{"formula": "Ba₆Sb₃As", "sg": "No. 14", "xc": "r²SCAN+rVV10", "single-crystal elastic constant C46 [GPa]": -0.5}